First-principles data

Compound	Case	Functional	Remark	Result
Si(100)-2×1 surface with one OH and one H per dimer and all OH groups aligned on one side of the row	reaction O-H* + O-SiH3* → (O)2SiH2* + H2 (later ligand exchange; following O-H* + SiH3(NiPr2) → O-SiH3* + HNiPr2; the grafted Si is bonded to one O of the surface), 1.18 nm² supercell	HSE06-D3(BJ)//r2SCAN+rVV10	not checked against measurements; may be largely strain	reaction energy to the separated products -0.48 eV; ΔE to the adsorbed products (before desorption) -0.54 eV; gaseous product desorption energy 0.06 eV
Zn₂SiO₄ in the amorphous state	reaction Zn-O + H2 → Zn-H + H-O of one molecule with one Zn-O bond, attack at the Zn of one ZnO4 unit, on a typical 1.87 Å bond whose leaving O is linked to 1 Si and 2 Zn at 111° and 127° to it	PBE0-D3(BJ) on r2SCAN+rVV10 geometries	the same calculation in r2SCAN+rVV10 missed its lab check on reaction energies; a learned potential made the glass; the search is unsure in glasses with a metal; reducing the cations instead may be far more favourable	E(product) − E(empty glass) − E(free molecule) 1.39 eV
formation of CH₃* and OH* from CH₃OH* on molybdenum (110) precovered with (CH₃)₃CN at an areal density of 2.9 × 10¹⁴ cm⁻²	surface cell area 1.75 nm²	r2SCAN+rVV10//rev-vdW-DF2	not checked against measurements	reaction energy for separately adsorbed reactants and products -2.32 eV
α-cristobalite SiO₂(101) with a single-silanol density of 4.9 nm⁻²	reaction O-AlMe(OiPr)* + H2O → O-AlMe(OH)* + iPrOH (co-reactant's ligand exchange; following O-H* + AlMe2(OiPr) → O-AlMe(OiPr)* + CH4; the grafted Al is bonded to one O and one OH of the surface), 1.63 nm² supercell	HSE06-D3(BJ)//r2SCAN+rVV10 with a CCSD(T) cluster correction	not checked against measurements	energy of the separated products relative to the separated reactants 0.56 eV; reaction energy ΔEr before product desorption, referenced to the separated reactants -0.68 eV; gaseous product desorption energy 1.23 eV